DFT results

Formula  Space group  System  Method  Mean nearest-neighbor separation [Å]  Slab thickness d between the centres of the outermost atoms [Å]  Shortest interatomic distance [Å]
ZrTi2WN2  Amm2  (010) surface, 13.8 Å film  r2SCAN meta-GGA  2.088  12.90  2.012
(010)-oriented Br₂CsFSn surface  No. 11  t_film = 10.9 Å  HSE06 hybrid DFT  2.578  9.096  2.025